DFT results

NbMoSSe3 (Pmm2, #25), neutral Mo antisite on the Nb site (next to 6 Se), 24-atom supercell; HISS; DOS near EF (about ±0.4 eV): 0.282 states/eV per atom
SiSn (Fmmm), neutral H interstitial, 32-atom cell, Sn-rich; HSE06 hybrid DFT (remark: doubtful: it includes the strain energy of another functional's geometry); defect formation energy: 0.87 eV
Ca3Zn2Ga9 (C2/m), Ta substituting for Ca (12-fold site), 1 in 6; r2SCAN meta-GGA; DOS near EF (about ±0.4 eV): 0.301 states/eV per atom
CuAlTe2, neutral Te vacancy defect (site 1 of 2) in a sheet, 36-atom supercell; r2SCAN+D3(BJ); electron affinity χ: 3.53 eV
RbCaVCl6 (P312, #149), neutral Cl interstitial, 27-atom supercell; HSE06 hybrid DFT; computed highest occupied to lowest unoccupied eigenvalue gap: 0.211 eV; net spin magnetization integrated over the cell: 5 Bohr magnetons; largest on-site spin moment: 1.555 Bohr magnetons
Ti2MoP2 (P4/mbm, #127); PET-OMAD-S (machine-learned potential); single-crystal elastic constant C44: 113.8 GPa; largest normal-mode wavenumber at the simulation cell's Brillouin-zone center: 387.3 cm⁻¹; νH: 0.263; longitudinal wave velocity of the polycrystalline aggregate: 7.076 km/s; shear sound speed (polycrystalline): 4.014 km/s; Debye temperature (elastic): 554.9 K
Zr6FeCo5 (Cmmm, #65), (0 1 0) surface plane, film thickness 20.0 Å; HSE06 hybrid DFT (remark: doubtful: it includes the strain energy of another functional's geometry); specific surface energy: 2.12 J/m2
SnGeS2Se2 (P222, #16); rVV10; ΔHf: -0.27 eV per atom